DFT-HSE06 predicts that a (311) film of Li2O (about 14 Å thick, with Ag for the outermost Li) has an electron affinity (EA) of 3.00 eV. DFT-HSE06 predicts that the (010) surface of monoclinic Ba3 Ir1 O6 (C2/m) (9.0-Å-thick slab) (remark: not the ground state; doubtful: the cells may differ in a second way, such as a distortion that only some of them made, so their differences needn't come from the stated change) has an electron affinity (EA) of 3.83 eV.